Calculated properties

According to DFT-r2SCAN, YTiNbO6 (space group P21/c) has a shear modulus of 79 GPa and a Young's modulus of 205 GPa.